Calculated properties

Within transition-state theory on optB88-vdW//r²SCAN+rVV10, the reaction Mo(cht)(CO)3 → Mo(cht)(CO)2* + CO (Mo(cht)(CO)3 = tricarbonyl(cycloheptatriene)molybdenum) on amorphous Al2O3 with 7.2 OH per 100 Å² of surface (1.11 nm² cell, gas at 10 Pa) (remark: r2SCAN+rVV10 missed its lab check on sticking probabilities; one patch of a glass that a learned potential made; the slab has a lower form) is found to have an E_a(from adsorbed state, 250 °C) in the Arrhenius rate law of 1.40 eV, a log10(k/s⁻¹) from the adsorbed state at 250 °C of -0.7, a log10 of the back-reaction rate constant in s⁻¹ at 250 °C of 6.5 and a log10 of the probability of reaction per gas-surface collision at 250 °C of -8.4.
A complex of an O monovacancy and an O monovacancy in A-type La2O3 (charge -3, spin 3/2, on the O site with 4 La at a mean 2.39 Å and the O site with 4 La at a mean 2.39 Å, about C2h symmetry, nucleus: La with 7 O at 2.37 to 2.78 Å, 3.8 Å from the atom with the most spin, mean of 2 alike) was studied in r²SCAN on HSE06 geometries (remark: the ground state is unsure), where its spin density integrated over the atom's Voronoi cell equals -0.086 electrons.
Within r²SCAN on HSE06 geometries, a La atom occupying a Zr lattice site in baddeleyite (ZrO2) (charge +1, spin 1, about C1 symmetry, nucleus: Zr with 7 O at 2.01 to 2.35 Å, 2.13 Å from the atom with the most spin) (remark: a lower, rearranged state exists) is found to have a C_Q(⁹¹Zr) of -42.7 MHz and a spin density integrated over the atom's Voronoi cell of -0.013 electrons.
Within r²SCAN on r²SCAN+rVV10 geometries, a surface Mg atom (bonded to 5 O, and to N of the adsorbate; 1.1 Å below the adsorbate-free surface's top heavy atom; one of 3 alike) beside the adsorbed product of the step OH* + aniline → NHPh* + H2O on (111) facet of MgO, hydroxylated to 13.1 bridging OH per nm² (coverage 1.09 per nm²) (remark: the product may have lower forms) is found to have a net Bader charge of the magnesium atom in the ground state of 1.66 e and a final-state Bader charge of Mg, including the core-hole charge of 2.29 e.
A Ge atom (bonded to 4 Ge at 2.45 to 2.46 Å; 8.6 Å into the Ge from the interface) in a stack of model 2 of the GeO2/Ge(001) interface was studied in HSE06 ΔSCF (remark: atoms' shifts narrowly missed their lab check; one small model of the interface), where its E_B − ⟨E_B⟩ for Ge 2p (average taken inside the Ge layer) equals 0.00 eV.
the gas-phase dissociative ionization e⁻ + ZnMe(NC4H8) → ZnMe + NC4H8⁺ (rearranged) + 2 e⁻ (ligand: pyrrolidino) was studied in ωB97M-V//ωB97X-D3(BJ) (remark: not checked against measurements), where its 0 K thermochemical limit for the reaction equals 8.11 eV.
a rearranged form of amorphous SiO2 with OH, after replacing 1.4 OH per nm² by Cl (1.45 nm² cell) was studied in r²SCAN+rVV10 (remark: one patch of a glass that a learned potential made), where its mean Bader charge before modification of surface Si bonded to 1 Cl of the added atoms equals 3.35 e, its post-modification mean Bader charge of surface Si bound to 1 added Cl equals 3.29 e, its average backbond length to O before the modification for surface Si bound to 1 of the added Cl (intact backbonds only) equals 1.630 Å and its mean interatomic distance along intact Si–O back bonds in the modified surface, for surface Si binding 1 added Cl equals 1.625 Å.
An In atom (neighbours O at 2.11, 2.12, 2.14, 2.17 and 2.18 Å; nearest metal Zn at 3.13 Å; 3.02 Å from the defect) at interstitial H (charge +1; as a hydroxyl; nearest metals In at 2.5 Å, In at 2.7 Å, In at 2.7 Å, In at 2.7 Å and Zn at 2.7 Å) in amorphous In-Ga-Zn-O (In:Ga:Zn = 2:2:1) was studied in r2SCAN (remark: such values missed their lab check, which had only other elements; a learned potential made the glass; includes a lasting rearrangement of the glass), where its ¹¹⁵In NMR quadrupolar coupling parameter C_Q equals 257 MHz and its EFG asymmetry parameter η equals 0.57.
Within r²SCAN+rVV10, the reaction In(HCOO)3* → In vacancy + In(HCOO)3(g) at a top In atom (originally bonded to 6 F) on (01-12) surface of InF3 (1.17 nm² cell) (remark: not checked against measurements; a state may be metastable) is found to have an E_des(etch product) of 4.26 eV.
the PF2 + Br⁻ channel of DEA to gaseous PF2Br was studied in r²SCAN-D4//ωB97X-D3(BJ) (remark: not checked against measurements), where its 0 K thermochemical limit for the reaction equals -0.30 eV.
Within optB88-vdW//rev-vdW-DF2, the elementary step Cl2_ads → 2 Cl_ads at the Si-terminated CoSi2(111) surface (remark: the same calculation in rev-vdW-DF2 missed its lab check; no saddle, as the path falls straight to the products; a reactant or product has no intact minimum) is found to have a barrier along the proposed path, relative to the gas-phase reactant of -0.46 eV.
A Si atom (bonded to 2 Cl, and to 2 Si of the surface) of intact adsorbed SiCl2 on bare Si(100), with buckled dimers (p(2×2)) (coverage 0.85 per nm²) was studied in r²SCAN ΔSCF on r²SCAN+rVV10 geometries (remark: its lab check passed, but had no case like this; at best metastable, as a reacted form is lower), where its Si 2p3/2 binding energy (referenced to the vacuum level of the adsorbate-free surface, calibrated to one measured line) equals 106.10 eV, its Si 2p3/2 binding energy shift relative to the substrate peak equals 1.86 eV, its initial-state term of ΔE_B(Si 2p3/2) relative to the substrate line equals 1.56 eV and its final-state term of ΔE_B(Si 2p3/2) relative to the substrate peak equals 0.30 eV.
An O atom (bonded to 3 Ga; 2.86 Å from the defect) at interstitial H (charge +1; as a hydroxyl; nearest metals Ga at 2.4 Å, Ga at 2.7 Å, Zn at 2.7 Å, Ga at 2.8 Å and Ga at 3.2 Å) in amorphous-phase InGaZnO4 was studied in r2SCAN (remark: such values missed their lab check; a learned potential made the glass; includes a lasting rearrangement of the glass), where its ¹⁷O QCC (C_Q) equals 5.33 MHz and its EFG asymmetry parameter η equals 0.15.
Within RPBE on r²SCAN geometries, a Mg atom occupying a Si lattice site in orthorhombic Ni1 Si1 [Pnma] (rich limits set by the pure elements or spontaneous vacancies, ignoring other compounds) (remark: not checked against measurements) is found to have a dissolution energy of Mg from bulk Mg (Ni-rich) of -0.42 eV and a dissolution energy of Mg from bulk Mg (Si-rich) of 0.50 eV.
Within ωB97M-V//PBE0-D3(BJ), the gas-phase reaction Cu(dmap)2 + NH3 → Cu(NH2)(dmap) + Hdmap (dmap: 1-dimethylamino-2-propoxo) (remark: not checked against measurements; the saddle lies below the separated products; the barrier from the reactants' complex may be much higher) is found to have a ΔH^‡ at 298 K for one step, referenced to isolated reactants of 40.9 kJ/mol, a one-step Gibbs free energy barrier at 298 K and 1 bar relative to the separated reactants of 90 kJ/mol, a one-step Gibbs free energy barrier at 500 K and 1 bar relative to the separated reactants of 123 kJ/mol and a one-step Gibbs free energy barrier at 700 K and 1 bar relative to the separated reactants of 156 kJ/mol.
Within r²SCAN+rVV10 with HSE06 band edges, a Zr atom occupying a Zn lattice site in cubic Te1 Zn1 [F-43m] (remark: spin-orbit coupling matters here, and is left out; less sure for a partly filled d or f shell) is found to have a (2+/+) level relative to the valence band maximum of 0.70 eV, a (2+/+) level's depth below the conduction band minimum of 1.62 eV, a (+/0) level relative to the valence band maximum of 1.33 eV, a donor ionization energy (+/0) of 1.00 eV, an acceptor ionization energy (0/-) of 1.99 eV and a (0/-) level's depth below the conduction band minimum of 0.34 eV.
Within r²SCAN+rVV10//rev-vdW-DF2, Si(CH3)2(OC(CH3)(CHC(CH3)(O)))* → acac* + Si(CH3)2* on Co(0001) (acac: acetylacetonate) (remark: the same calculation in rev-vdW-DF2 missed its lab check; its magnetic state may differ from rev-vdW-DF2's) is found to have an E_TS − E_IS, with the adsorbed reactant as initial state of 1.02 eV.
Within PBEsol + Boltzmann transport with a constant relaxation time, cubic Ca3 Pb1 [Pm-3m] (r2SCAN structure) (remark: the same calculation in r2SCAN missed its lab check on Hall coefficients for a constant mean free path; it has a gap, or nearly one, in some functional, so may be no metal; the lattice has imaginary phonons at 295 K in one or more functionals) is found to have an ordinary Hall coefficient for ω_cτ ≪ 1 at 295 K (R_H < 0 for electrons) of -70.2 ×10⁻¹⁰ m³/C.
Within PBEsol on r²SCAN geometries, the Ge recoil in cubic Ge [Fd-3m] (bonded to 4 Ge, 144-atom cell at 0 K, kicked along [-0.04 -0.73 1], 35° from pointing at a bonded neighbour, on a line that passes 0.6 Å from the Ge atom 4.0 Å ahead, one trajectory after a recoil of 51.4 eV) (remark: not checked against measurements) is found to have a stored energy E_stored of the displacement damage after structural relaxation of 4.68 eV.
Within HSE06 ΔSCF on r²SCAN geometries, an O atom (neighbours Zn at 1.97 Å (which has 4 O), In at 2.11 Å (4 O), In at 2.17 Å (6 O); 2.33 Å from the defect) at an O vacancy (charge +2; the missing O was bonded to 3 In and 1 Zn; nearest metals In at 2.1 Å, In at 2.2 Å, Zn at 2.3 Å, In at 2.7 Å and Zn at 3.2 Å) in amorphous In-Zn oxide (In:Zn = 2:1) (remark: not checked against measurements; a learned potential made the glass; includes a lasting rearrangement of the glass; without the cell's charged background, about 0.2 eV higher per unit of positive charge) is found to have a ΔBE(O 1s) relative to the O mean in the defect-free film of 0.14 eV.
Within r2SCAN, the fcc Rh(111) / Mo-terminated A15 Mo3Si(001) junction (listed from the bottom up, matched at 15:4 surface cells, strained by up to 1.4%, each crystal's close-packed rows turned from the last one's by 14°) (remark: an idealized interface) is found to have a Q_Bader/A of the lower Rh of -6.4 e/nm² and a net Bader charge per unit area of the upper Mo3Si of 6.4 e/nm².
Within HSE06 on r²SCAN geometries, an In atom (bonded to 5 O; to 6 O without the defect; 2.50 Å from the defect) at an O vacancy holding one H (charge +1; as H on metal; the missing O was bonded to 3 In and 1 Ga; nearest metals Ga at 1.9 Å, In at 2.2 Å, In at 2.4 Å, In at 2.5 Å and Ga at 3.4 Å) in amorphous In-Ga-Zn-O (In:Ga:Zn = 2:1:2) (remark: such values missed their lab check, which had only other elements; a learned potential made the glass) is found to have a ¹¹⁵In NMR quadrupolar coupling parameter C_Q of -202 MHz.
Within ωB97X-D3(BJ), the gas-phase ligand-exchange reaction RhCl(CO)2 + BH3 → RhH(CO)2 + BH2Cl is found to have a length of the newly formed Rh–H bond in the first product of 1.52 Å, a MBO of the newly formed Rh–H bond in product 1 of 0.92 and a charge on Rh in the first product from Hirshfeld population analysis of 0.08 e.
chlorine incorporated in place of oxygen in an amorphous Ga-Zn-O network (Ga-to-Zn ratio of 1 to 5) (at an O site originally bonded to Ga at 1.80 Å, Ga at 1.82 Å, Zn at 1.96 Å, Fermi level at the conduction band minimum, against ½Cl2 and ½O2) was studied in r2SCAN (remark: a learned potential made the glass; not checked against measurements; one site in one model), where its formation energy in charge state +1 equals 2.55 eV.
wurtzite Al0.67Sc0.33N with Y on 8.33% of the cation sites ((0001) film at -2% biaxial strain, one quasi-random Al28Sc16Y4N48 cell, uniform polarization reversal through the layered hexagonal structure) was studied in HSE06 on r²SCAN+rVV10 geometries (remark: not checked against measurements), where its barrier height for polarization switching equals 354.6 meV per formula unit.
orthorhombic Au1 Ca1 Ga1 [Pnma] (r2SCAN structure, axes b < a < c) was studied in r²SCAN + spin-orbit coupling + Boltzmann transport with a constant relaxation time (remark: the same calculation in r2SCAN missed its lab check on Hall coefficients for a constant mean free path; the mean Hall coefficient's sign depends on the scattering that is assumed), where its ordinary low-field Hall coefficient R_H for B ∥ a at 295 K (negative for electrons) equals 4.58 ×10⁻¹⁰ m³/C, its ordinary Hall effect (OHE) coefficient in a weak b-axis magnetic field at 295 K (negative for electrons) equals -3.50 ×10⁻¹⁰ m³/C, its ordinary weak-field Hall coefficient at 295 K with the field along the c axis (negative for electron-like carriers) equals 0.119 ×10⁻¹⁰ m³/C and its orientation-averaged normal Hall coefficient at 295 K (low field, negative for n-type conduction) equals 0.400 ×10⁻¹⁰ m³/C.
Within r2SCAN, RhSi(010) surface (MnP prototype) with one carbon adatom per simulation cell (142 Å² surface cell) (remark: not checked against measurements) is found to have a share of surface-reflected electrons that conserve k∥ of 0.78 and an interband share of electron reflection of 0.42.
Within r²SCAN ΔSCF, a complex of an O monovacancy and a Sc monovacancy in cubic Sc2O3 (charge -1, on the Sc site with 6 O at 2.08 to 2.16 Å, atom: O with 3 Sc at 1.97 to 2.04 Å, 2.4 Å from the defect) (remark: such values missed their lab check) is found to have a ΔE_B(O 1s) relative to the perfect crystal of -1.04 eV, an O 1s initial-state CLS vs. defect-free bulk of -1.01 eV and a final-state relaxation contribution to the O 1s BE shift from the perfect-lattice value of -0.03 eV.
An ordered monolayer of the thiol C12H10S (R-SH → RS* + ½ H2, R = biphenyl-4-yl) on adsorbate-free Mo(110) surface (3.58 molecules per nm², 1 per cell) was studied in optB88-vdW on rev-vdW-DF2 geometries (remark: this kind of calculation missed its lab check; such changes were mostly too negative; noisy by about 0.05 eV), where its work function change upon coating equals -1.18 eV.
Within HSE06 ΔSCF on r²SCAN+rVV10 geometries, a surface Al atom (bonded to 3 N, and to Cl of the adsorbate; 0.1 Å above the adsorbate-free surface's top heavy atom) beside reacted MoO2Cl2 (split into ClMoO2 (on Al and N) and Cl (on Al)) on pristine AlN(10-10) (coverage 1.08 per nm²) (remark: its lab check passed, but had no case like this; other products may be lower) is found to have an Al 2p3/2 binding energy shift relative to the substrate peak of -0.05 eV.
the gas-phase reaction TaF4(OiPr) → TaF4 + OiPr was studied in PBE0-D3(BJ) (remark: not checked against measurements), where its enthalpy of bond dissociation at 298 K equals 436.4 kJ/mol and its ΔS_rxn at 298 K and 1 bar equals 165 J/(mol K).
Within HSE06 on r²SCAN geometries, Bi_i in CDO (SiCOH), CH3/Si = 2/3 (charge -1, Fermi level at mid-gap, mean over cells' lowest sites) (remark: not checked against measurements; the glass is a bond-switching model) is found to have a solution energy relative to a free bismuth atom of 2.19 eV.